r2SCAN on HSE06 geometries run on wurtzite AlN, substitutional germanium on the nitrogen site, charge +2, spin 3/2, about C3v symmetry, nucleus: N with 4 Al at 1.86 to 1.90 Å, 2.96 Å from the atom with the most spin, mean of 3 alike finished: ¹⁴N nuclear quadrupole coupling constant = -0.27 MHz, ∫(ρ↑ − ρ↓) dV over the atom's Voronoi cell = 0.107 electrons